First-principles data

[r²SCAN+rVV10] K3LaSe6Tb2 (C2/m, No. 12): shortest Tb–Se distance = 2.90 Å, shortest La–Se distance = 3.00 Å, shortest K–Se distance = 3.23 Å
[r²SCAN+rVV10] Cs2AgMnS4 (Fddd): electron effective mass m_n* (density of states) = 4.1 m_0, N_c at room temperature = 2e+20 cm^-3, splitting between the lowest CB and the next like-spin CB = 0.01 eV, hole effective mass = 1.8 m_0, density of states effective mass of holes = 5.0 m_0, effective valence band density of states (300 K) = 2.8e+20 cm^-3
[r²SCAN+rVV10] C41H35FeNP2 (P1): atomic volume = 9.7 A^3/atom
[DFT-r2SCAN] AuMg2Rh (P4/mmm, No. 123): atomic volume = 15.8 A^3/atom
[r²SCAN+rVV10] AlO8Te2V (P21/c, No. 14): EFG tensor eigenvalue V_zz for Al = -1.89 ×10²¹ V/m², asymmetry parameter η of the Al EFG tensor = 0.75, modulus of the aluminum nuclear quadrupole coupling e²Qq/h = 6.69 MHz, highest-frequency Al NQR line = 1.84 MHz, EFG tensor eigenvalue V_zz for V = 2.86 ×10²¹ V/m², asymmetry parameter η of the V EFG tensor = 0.71
[r²SCAN+U shifted to the HSE06 gap] BiFO3V (P21/c, No. 14): energy at which direct absorption first reaches 1 per micrometre = 3.47 eV, calculated absorption edge offset above E_g = 0.10 eV, energy at which direct absorption first reaches 10 per micrometre = 5.08 eV, direct absorption coefficient at 589 nm = 0.00 per μm, ideal solar cell efficiency for a 0.5 μm thick absorber with direct absorption only = 1.4 %
[DFT-r2SCAN] Bi2PdIrO8 (P2/m): E_form = -0.82 eV/atom
[DFT-HSE06] SrV2O6 (C222): calculated E_g^dir = 4.45 eV, calculated E_gap with SO coupling = 4.37 eV
[DFT-r2SCAN] Nb4S8Sc (P63/mmc, No. 194): real part of the dielectric function at 633 nm = 13, imaginary part of the dielectric function at 633 nm = 9.7
[DFT-r2SCAN] H6InK2Na (Fm-3m, No. 225): hull distance = 16 meV atom⁻¹, E_coh = 2.11 eV/atom, mass density = 2.50 g/cc
[DFT-r2SCAN] Mg3AuIn (Pm-3m): G-modulus = 22.4 GPa, modulus of elasticity = 59.9 GPa, ν = 0.34, mass density = 6.23 g/cc, incompressibility K = 61.3 GPa, A_U = 2.6
[DFT-r2SCAN] CoNi2Pd6 (Fmmm): atomic volume = 13.7 A^3/atom